| compound | case | theory | remark | result |
|---|---|---|---|---|
| N at the coincidence interface of Cu(111) with Ta-terminated trigonal Ta2N(0001) | one solute atom per 0.72 nm², matched at 13:9 surface cells, rotated by 13.9°, Ta2N strained by -1.2% and -1.2% | RPBE | not checked against measurements; an idealized interface, with no sites tried inside the Ta2N | segregation energy at the most stable site, relative to an interstitial site in bulk Cu (negative = favorable segregation) -2.47 eV |
| hydrogen solute at the Σ7 CSL symmetric tilt boundary (321)[-111] in fcc copper | one solute atom per 0.96 nm² | RPBE | the same calculation in r2SCAN missed its lab check | segregation energy at the most stable site, relative to an interstitial site in bulk Cu (negative = favorable segregation) -0.12 eV |
| O segregant at the Al-terminated Cu(111)/α-Al2O3(0001) coincidence interface | substituting on the most open Cu site, one solute atom per 0.72 nm², matched at 13:4 surface cells, rotated by 13.9°, Al2O3 strained by -4.2% and -4.2% | r²SCAN | not checked against measurements; an idealized interface, with no sites tried inside the Al2O3; the cell's two interfaces act on each other across the thin layer | solute segregation energy, referenced to an interstitial site in bulk Cu (negative values favour segregation) -0.14 eV |
| O at the Cu(111)/TiN(111) coincidence interface with N-terminated TiN | substituting for Cu 2.8 Å from the interface plane, one solute atom per 0.66 nm², matched at 4:3 surface cells, rotated by 30°, TiN strained by -2.4% and -2.4% | r²SCAN | not checked against measurements; an idealized interface, with no sites tried inside the TiN | solute segregation energy, referenced to an interstitial site in bulk Cu (negative values favour segregation) 0.30 eV |
| C segregant at the O-terminated Cu(111)/SiO2(0001) coincidence interface (SiO2 as α-quartz) | substituting on the most compressed Cu site, one solute atom per 0.66 nm², matched at 4:1 surface cells, rotated by 0°, SiO2 strained by 2.8% and 2.8% | r²SCAN | not checked against measurements; an idealized interface, with no sites tried inside the SiO2; a lower, rearranged form isn't counted; the solute relaxes over 1 Å off that site | solute segregation energy, referenced to an interstitial site in bulk Cu (negative values favour segregation) 0.40 eV |
| C at the Cu(111)/TaN(0001) coincidence interface with N-terminated WC-type TaN | one solute atom per 0.66 nm², matched at 4:3 surface cells, rotated by 30°, TaN strained by -0.6% and -0.6% | GGA-PBEsol | not checked against measurements; an idealized interface, with no sites tried inside the TaN | segregation energy at the most stable site, relative to an interstitial site in bulk Cu (negative = favorable segregation) -0.29 eV |
| H at the Cu(111)/β-Si3N4(0001) coincidence interface | one solute atom per 0.50 nm², matched at 9:1 surface cells, rotated by 0°, Si3N4 strained by -0.3% and -0.3% | RPBE | not checked against measurements; an idealized interface, with no sites tried inside the Si3N4 | segregation energy at the most stable site, relative to an interstitial site in bulk Cu (negative = favorable segregation) -0.54 eV |